First-principles data

*RuCl2(CO)3 + *H → *RuCl(CO)3 + *HCl on Ru(0001) was studied in harmonic transition-state theory on RPBE//rev-vdW-DF2 (remark: a ligand is bound by another atom than usual; the path's real top is probably higher; only an estimate, as no saddle converged), where its log10 of the reverse rate constant in s⁻¹ at 300 °C, per site at unit coverages equals 9.6.
Within harmonic transition-state theory on rev-vdW-DF2, CO<sub>2</sub>* dissociation to CO* + O* on O/Rh(111) with an initial coverage of 9.9 O atoms/nm² (lateral cell area: 1.01 nm²) (remark: this method missed its lab check on clean surfaces' barriers; the layer rearranges into a higher form than its reference, and a lower one may exist; the search may have missed a lower arrangement of the layer) is found to have a log10 of the reverse rate constant in s⁻¹ at 300 °C, per site at unit coverages of 3.0.
the reaction Al(CH3)3* → Al(CH3)2* + CH3* on Al/Rh-terminated RhAl(110) precovered with 15.8 Rh per nm² (1.01 nm² cell) was studied in harmonic transition-state theory on RPBE//rev-vdW-DF2 (remark: an adsorbed state may be short-lived; only an estimate, as no saddle converged; further bonds break past the saddle), where its log10 of the reverse rate constant in s⁻¹ at 300 °C, per site at unit coverages equals 12.4.
Within harmonic transition-state theory on r2SCAN+rVV10//rev-vdW-DF2, hydrogen transfer to the surface (SiH<sub>4</sub>* → SiH<sub>3</sub>* + H*) on Si-terminated Mo<sub>3</sub>Si(110) with an initial Si adatom density of 17.7 nm⁻² (lateral cell area: 1.35 nm²) (remark: the same calculation in rev-vdW-DF2 missed its lab check on clean surfaces' barriers; the surface itself rearranges; the layer rearranges into a lower form than its reference; the saddle has no imaginary mode on a rigid slab; the search may have missed a lower arrangement of the layer) is found to have a log10 of the reverse rate constant in s⁻¹ at 300 °C, per site at unit coverages of -1.6.
the reaction SiH3Cl* → SiH2Cl* + H* on Si-terminated IrSi(011) (axes b < a < c) precovered with 2.5 CH2CHCH2 per nm² (1.57 nm² cell) was studied in harmonic transition-state theory on RPBE//rev-vdW-DF2 (remark: the layer rearranges into a higher form than its reference, and a lower one may exist; DFT didn't follow the whole path), where its log10 of the reverse rate constant in s⁻¹ at 300 °C, per site at unit coverages equals -7.9 and its base-10 logarithm of the reaction probability per incident gas molecule at 300 °C, if not blocked by the layer equals -14.6.
Within harmonic transition-state theory on rev-vdW-DF2, the elementary step SiH<sub>3</sub>CH<sub>3</sub>* → SiH<sub>2</sub>CH<sub>3</sub>* + H* on TaSi<sub>2</sub>(10-12) (Si termination) with N(CH<sub>3</sub>)<sub>2</sub> pre-adsorbed at 3.9 per nm² (lateral cell area: 1.53 nm²) (remark: this method missed its lab check on clean surfaces' barriers; the surface itself rearranges; the layer rearranges into a higher form than its reference, and a lower one may exist; getting through the layer probably has a higher barrier) is found to have a log10 of the reverse rate constant in s⁻¹ at 300 °C, per site at unit coverages of 5.4 and a base-10 logarithm of the reaction probability per incident gas molecule at 300 °C, if not blocked by the layer of -2.0.
Within harmonic transition-state theory on rev-vdW-DF2, the reaction chain-C6* → CCCCC* + C* on Al/Co-terminated CoAl(110) (chain-C6: a chain of bare carbon atoms) (remark: this method missed its lab check on barriers) is found to have a log10 of the reverse rate constant in s⁻¹ at 300 °C, per site at unit coverages of 0.7.
the reaction H<sub>2</sub>O* → OH* + H* on Ir(111) precovered with 1.9 hfac per nm² (1.61 nm² cell, hfac: hexafluoroacetylacetonate) was studied in harmonic transition-state theory on RPBE//rev-vdW-DF2 (remark: the layer rearranges into a higher form than its reference, and a lower one may exist), where its log10 of the reverse rate constant in s⁻¹ at 300 °C, per site at unit coverages equals 8.4.
Within harmonic transition-state theory on rev-vdW-DF2, Si<sub>3</sub>H<sub>8</sub>_ads + Cl_ads → SiH<sub>3</sub>SiH<sub>2</sub>SiH<sub>2</sub>_ads + HCl_ads on the NiSi(010) surface (axes b < a < c) terminated by both Ni and Si (remark: this method missed its lab check on barriers; an adsorbate has partly split) is found to have a log10 of the reverse rate constant in s⁻¹ at 300 °C, per site at unit coverages of 6.7.
Within harmonic transition-state theory on RPBE//rev-vdW-DF2, the surface reaction Al(N(CH<sub>3</sub>)<sub>2</sub>)2(acac)(ads) → Al(N(CH<sub>3</sub>)<sub>2</sub>)2(ads) + acac(ads) on Al/Ru-terminated RuAl(110) (acac: acetylacetonate) is found to have a log10 of the reverse rate constant in s⁻¹ at 300 °C, per site at unit coverages of 13.1 and a log10 of the reactive sticking probability at 300 °C of -14.0.
Within harmonic transition-state theory on rev-vdW-DF2, the reaction Mo(NH3)Cp2* → Mo(NH3)(Cp)* + (Cp)* on Mo/N-terminated β-Mo2N(001) (remark: this method missed its lab check on barriers; the barrier may be far too high, as the path may not begin at the reactant's lowest pose; no saddle was found on the path) is found to have a log10 of the reverse rate constant in s⁻¹ at 300 °C, per site at unit coverages of 9.1.
the TaF* → Ta* + F* elementary step on the (110) facet of Al<sub>3</sub>Ta (Al termination, 9.3 C/nm² precoverage) (lateral cell area: 1.4 nm²) was studied in harmonic transition-state theory on optB88-vdW//rev-vdW-DF2 (remark: the same calculation in rev-vdW-DF2 missed its lab check on clean surfaces' barriers; the surface itself rearranges; the layer rearranges into a lower form than its reference; the layer has a lower arrangement that the search missed; the barrier may be too high, as the path starts above the reactants' lowest state; the saddle has no imaginary mode on a rigid slab; counts from the reactant's rearranged layer; the top may be too high, as its layer is in a higher form than the reactant's; the search may have missed a lower arrangement of the layer; may include a further rebuilding of the surface; the barrier may be too low, as DFT didn't follow the whole path), where its log10 of the reverse rate constant in s⁻¹ at 300 °C, per site at unit coverages equals -7.7.
the reaction SiH4* → SiH3* + H* on Mo(110) precovered with 6.2 I per nm² (1.12 nm² cell) was studied in harmonic transition-state theory on optB88-vdW//rev-vdW-DF2 (remark: the same calculation in rev-vdW-DF2 missed its lab check on clean surfaces' barriers; an adsorbed state may be short-lived; the saddle is mainly another motion than the bond's breaking), where its log10 of the reverse rate constant in s⁻¹ at 300 °C, per site at unit coverages equals 2.9.
Within harmonic transition-state theory on r2SCAN+rVV10//rev-vdW-DF2, the surface reaction SiCl2CH2CHCH2_ads → SiClCH2CHCH2_ads + Cl_ads on CoSi2(110), Co/Si termination (remark: the same calculation in rev-vdW-DF2 missed its lab check on barriers; the surface itself rearranges) is found to have a log10 of the reverse rate constant in s⁻¹ at 300 °C, per site at unit coverages of 12.2.
Within harmonic transition-state theory on rev-vdW-DF2, adsorbed CH<sub>3</sub>NCH<sub>2</sub>CH(CH<sub>3</sub>)O → adsorbed CH<sub>3</sub>CHCH<sub>2</sub>NCH<sub>3</sub> + adsorbed O on θ-CuAl<sub>2</sub>(101) with Al/Cu termination (remark: this method missed its lab check on barriers; the surface itself rearranges) is found to have a log10 of the reverse rate constant in s⁻¹ at 300 °C, per site at unit coverages of -0.4.
the reaction Al(CH3)3* → Al(CH3)2* + CH3* on Al/Ni-terminated NiAl(110) precovered with 1.2 iPr-amd per nm² (1.64 nm² cell, iPr-amd: N,N'-diisopropylacetamidinate) was studied in harmonic transition-state theory on RPBE//rev-vdW-DF2 (remark: the saddle has no imaginary mode on a rigid slab), where its log10 of the reverse rate constant in s⁻¹ at 300 °C, per site at unit coverages equals 3.7.